{"formula": "Ni2SiO4", "sg": "Fd-3m", "case": "Cu substituting for Ni, 1 in 8", "xc": "BEEF-vdW", "net spin moment of the cell [μB]": 14.98, "largest spin moment on one atom [μB]": 1.587}
{"formula": "Al5PAsSb3", "sg": "R3m", "case": "Si substituting for Al (next to 3 P and 1 Sb), 1 in 20", "xc": "r²SCAN", "remark": "doubtful: the moment doesn't fit the electron count, so bands are partly filled on this k-mesh", "net spin moment of the cell [μB]": 0.556, "largest spin moment on one atom [μB]": 0.121}
{"formula": "bismuth tantalate", "sg": "P-1", "case": "iron incorporated on the tantalum sublattice (Fe_Ta) (site 1 of 2), 1 of 4 replaced", "xc": "WC", "net spin moment of the cell [μB]": 3, "largest spin moment on one atom [μB]": 2.116}
{"formula": "tetragonal SrTiO3", "sg": "I4/mcm", "case": "N substituting for O (6-fold site), 16.7% N", "xc": "r²SCAN", "net spin moment of the cell [μB]": 1}